First-principles data

formula & space group & system & expt. & method & remark & result \\
\hline
MnGe3S2Se2 & Imm2 & - & - & MACE-MPA-0 (machine-learned potential) & - & E_f -0.3 eV/atom \\
rutile titanium(IV) oxide & P4_2/mnm, no. 136 & +3% (110) biaxial strain & unstrained TiO2 (rutile, P42/mnm): band gap = 3.0 eV (bulk) & TPSS & - & calculated bandgap energy 2.0 eV \\
Fe3GaO6 & R3, no. 146 & -0.5% (0001) biaxial strain & - & PBE & - & εzz (z normal to the (0001) plane) 0.425 % \\
Pd3Nb2Se8 & Pbam, no. 55 & - & - & PBE & - & cell parameter a 11.22 Å; b lattice parameter 15.57 Å; lattice parameter c 3.613 Å; crystal density 5.981 g/cc; mean nearest-neighbor separation 2.493 Å; smallest first-neighbour distance of selenium 2.463 Å \\
La & Im-3m & at 1 GPa & - & PBEsol & - & density of states within about 0.2 eV of the Fermi energy 2.751 states/eV per atom; ⟨vF⟩ 3.195 10⁵ m/s \\
YScAs2 & P4/mmm & - & - & PBE & - & density of states within about 0.2 eV of the Fermi energy 0.118 states/eV per atom \\
ScAl3O6 & R3, no. 146 & - & - & LDA & - & E_f -3.7 eV/atom \\
beta-trilithium nitride & P6_3/mmc, no. 194 & +1.5% (10-10) biaxial strain & unstrained Li3N (P6/mmm): refractive index = 2.12 (at 589 nm, only one index listed) & LDA & - & lowest optical phonon frequency at Γ (imaginary shown as negative) 231.3 cm⁻¹; average high-frequency dielectric constant 5.374; static refractive index n(0) averaged over directions 2.318 \\
In5P4As & Imm2, no. 44 & - & - & GFN1-xTB (tight binding) & - & GH 23.35 GPa; VRH Young's modulus 62.50 GPa \\
CuCo2Ni & R-3m, no. 166 & - & - & PET-OMat-S (machine-learned potential) & without LO-TO splitting & maximum zone-center phonon frequency (no LO-TO splitting) 278 cm⁻¹ \\
Sc3Y3AlN7 & Cm & - & - & HSE06 & - & calculated lowest direct bandgap 1.980 eV \\
Ta2Nb2VMoN6 & P-6, no. 174 & uniaxial [0001] strain of +3% & - & r²SCAN & - & cell parameter a 5.125 Å; lattice parameter c 5.901 Å; crystal density 9.634 g/cc; mean nearest-neighbor separation 2.060 Å; smallest first-neighbour distance of niobium 2.167 Å; longest Nb–neighbour distance in the first coordination sphere 2.185 Å \\
AgAl & P-6m2, no. 187 & +1.6% (0001) biaxial strain & - & LDA & - & density of states within about 0.2 eV of the Fermi energy 0.253 states/eV per atom; ⟨vF⟩ 9.530 10⁵ m/s; strain energy per atom 3.266 meV atom⁻¹; mean in-plane stress σ∥ (positive = tensile) 2.112 GPa \\
half-Heusler HfNiSi & - & - & - & HSE06 & - & calculated lowest direct bandgap 1.604 eV \\
Cd5ZnO6 & P-3m1 & at 10 GPa & - & r²SCAN & - & cell volume per atom 12 Å3/atom \\
cubic niobium-three-tin & - & - & - & LAK & doubtful: the average over energy may be far from the value at the Fermi level itself, and can even change the other way & density of states within about 0.2 eV of the Fermi energy 1.346 states/eV per atom \\
WSiC2 & P63mc & - & - & LDA & doubtful: it includes the strain energy of another functional's geometry & E_f 0.3 eV/atom \\
Ga7N4P3 & R3m, no. 160 & uniaxial [0001] strain of +1% & - & PBEsol & - & average lateral strain -0.245 % \\
WSSe & - & ultrathin sheet, under an in-plane biaxial strain of -2.4% & - & PBEsol & - & mean nearest-neighbor separation 2.430 Å; out-of-plane distance between the outermost atoms 3.303 Å; smallest first-neighbour distance of selenium 2.509 Å; longest Se–neighbour distance in the first coordination sphere 2.509 Å \\
WMo3S6Se2 & Cm, no. 8 & - & - & r2SCAN+D3(BJ) & - & smallest first-neighbour distance of tungsten 2.398 Å; longest W–neighbour distance in the first coordination sphere 2.527 Å \\
Ge2SbGaTe5 & P3m1, no. 156 & -2.4% (0001) biaxial strain & - & rev-vdW-DF2 & - & cell volume per atom 28 Å3/atom \\
GaAl6N7 & R3m, no. 160 & biaxially strained by +3% in the (0001) plane, cell otherwise fixed & - & PBEsol & - & hole eff. mass (directional harmonic avg.) 0.763 m_0; strain energy per atom 28.48 meV atom⁻¹; mean in-plane stress σ∥ (positive = tensile) 13.60 GPa \\
Mg2BiSbN4 & I-4m2, no. 119 & - & - & PET-OMat-S (machine-learned potential) & without LO-TO splitting & maximum zone-center phonon frequency (no LO-TO splitting) 436 cm⁻¹ \\
gallium monosulfide & - & ultrathin sheet, at the lattice parameters of GaSe & - & PBEsol & - & electron affinity 4.5 eV \\
RbCsMg2F6 & P4/mmm, no. 123 & - & - & PBEsol & - & calculated lowest direct bandgap 7.057 eV \\
LiSbBr4 & - & ultrathin sheet & - & AM05 & doubtful & hole eff. mass (directional harmonic avg.) 1.106 m_0 \\
RuIrGeSi & P2_1, no. 4 & - & - & PET-OMat-S (machine-learned potential) & - & cell volume per atom 14 Å3/atom \\
Al7As4Sb3 & R3m, no. 160 & -4.5% (0001) biaxial strain & - & MACE-MPA-0+D3(BJ) (machine-learned potential) & - & cell volume per atom 24 Å3/atom \\
Pb4Sn3Te7 & C2/m, no. 12 & uniaxial [100] strain of +1% & - & PBE & doubtful & hole eff. mass (directional harmonic avg.) 0.099 m_0 \\
K2NbVO6 & P4/mmm, no. 123 & - & - & PBE+U & - & cell parameter a 3.977 Å; lattice parameter c 7.883 Å \\
In2B2SbP3 & Fmm2 & - & - & PBEsol & - & density of states within about 0.2 eV of the Fermi energy 0.400 states/eV per atom \\
fluorite-type strontium difluoride & - & - & static permittivity = 6.4647 (fluorite, 298 K) & PBE & - & static dielectric constant κ 8 \\